r2SCAN gives the Sr<sub>2</sub>CuZn<sub>2</sub>P<sub>3</sub>(0001) surface (space group P6<sub>3</sub>/mmc) a surface energy of 0.59 J/m².
r2SCAN predicts that the Ra<sub>3</sub>Lu<sub>4</sub>O<sub>9</sub>(01-12) surface (space group R-3) has a surface energy of 0.93 J/m².
r2SCAN predicts that the NiCoS<sub>4</sub>(012) surface (space group P2<sub>1</sub>/c) has a surface energy of 0.78 J/m².
r2SCAN predicts that the (110) surface of Zn2As2O7 (space group C2/m) has a surface energy of 0.51 J/m².
r2SCAN gives the TaNb<sub>2</sub>VTe<sub>8</sub>(0001) surface (space group P-3m1) a surface energy of 0.05 J/m².
r2SCAN gives the MgZr<sub>8</sub>(221) surface (space group Cmcm) a surface energy of 1.68 J/m².
PBEsol gives the Y<sub>3</sub>RuGe<sub>2</sub>(100) surface (space group Pnma) a surface energy of 1.20 J/m².
r2SCAN predicts that the Hf<sub>4</sub>GaN<sub>2</sub>(10-10) surface (space group P6<sub>3</sub>/mmc) has a surface energy of 1.90 J/m².